| formula | case | method | remark | surface density of contacts between the film's O and the electrode's Ru [per nm²] | closest O(film)···Ru(electrode) contact [Å] | average contact length d<sub>avg</sub> from oxygen in the film to ruthenium in the electrode [Å] | surface density of contacts between the film's Hf and the electrode's Ru [per nm²] | closest Hf(film)···Ru(electrode) contact [Å] | average contact length d<sub>avg</sub> from hafnium in the film to ruthenium in the electrode [Å] |
|---|---|---|---|---|---|---|---|---|---|
| orthorhombic (Pca2_1) Hf<sub>0.5</sub>Zr<sub>0.5</sub>O<sub>2</sub>(111) ferroelectric capacitor with Ru(0001) electrodes at zero bias | 6 cation planes thick, ordered alloy, hcp Ru strained to fit the film, abrupt single-domain model, polarization counted from cubic fluorite, with Zn in place of all the outermost cations and 1 O removed for each outermost cation at its top interface, polarized toward the top interface, at the interface that the polarization points away from | r2SCAN+rVV10 | not checked against measurements | 11.0 | 1.97 | 2.18 | 15.5 | 2.99 | 3.43 |